Formula	Space group	Theory	Remark	p-type PF_max (averaged over directions, model fitted to full electron-phonon matrix elements) [μW/(cm K²)]
Ca2CdP2	Cmc21	a model fitted to full electron-phonon transport (PBEsol, on bands fitted to HSE06's, with spin-orbit coupling)	not converged	5.2
wurtzite beryllium selenide	-	a model fitted to full electron-phonon transport (PBEsol, on bands fitted to HSE06's, with spin-orbit coupling)	-	15
Zn3BeTe4	No. 215	a model fitted to full electron-phonon transport (PBEsol, on bands fitted to HSE06's, with spin-orbit coupling)	-	13
AgAl3P2Te2	No. 115	a model fitted to full electron-phonon transport (PBEsol, on bands fitted to HSE06's, with spin-orbit coupling)	-	17
AgMg2AlTe4	No. 121	a model fitted to full electron-phonon transport (PBEsol, on bands fitted to HSE06's, with spin-orbit coupling)	-	7.2